4H-SiC, native C interstitial adjacent to vanadium on the Si site, 4H polytype, charge 0, spin 1/2, on the quasi-cubic site of Si, about Cs symmetry, nucleus: Si with 4 C at 1.85 to 1.89 Å, 3.33 Å from the atom with the most spin, mean of 2 alike by PBEsol on HSE06 geometries (remark: the isotropic part lacks core polarization) -> isotropic hyperfine constant a(²⁹Si) -84.6 MHz, anisotropic ²⁹Si hyperfine constant b (A∥ = a + 2b) -8.41 MHz